Computed values

CsB3H8 (cesium octahydrotriborate) in Cmcm by r2SCAN → P_sp 0.0 μC cm⁻²
sodium palladium hydride (Na2PdH2) in I4/mmm, hole transport by r2SCAN + spin-orbit coupling (remark: The undoped crystal's own electrons and holes change the coefficient by 10 μV/K or more up to 10²⁰ per cm³ at 300 K, up to 10²¹ at 600 K and up to 10²¹ at 900 K, and the second set's often at heavier doping and lower temperature too. Those values, of which some even have their sign reversed, hang on the overlap, and on giving electrons and holes the same relaxation time. r2SCAN can close a real gap. HSE06 gives these bands no gap) → thermopower at 600 K for a doping level of 1e+18 cm⁻³ -45 μV K⁻¹, thermopower at 600 K for a doping level of 1e+19 cm⁻³ -45 μV K⁻¹, thermopower at 600 K for a doping level of 1e+20 cm⁻³ -44 μV K⁻¹, thermopower at 600 K for a doping level of 1e+21 cm⁻³ 20 μV K⁻¹
palladium hafnium fluoride (PdHfF6) in Fm-3m by r2SCAN → energy above the convex hull 44 meV atom⁻¹, crystal binding energy relative to isolated atoms 5.00 eV per atom, density 4.59 g/cm^3, formation energy per atom including spin-orbit coupling -3.032 eV per atom
indium aluminum sulfide (InAlS3) in Cmc2_1, for T = 600 K by r2SCAN+rVV10 → a-axis lattice thermal conductivity 2.3 W m⁻¹ K⁻¹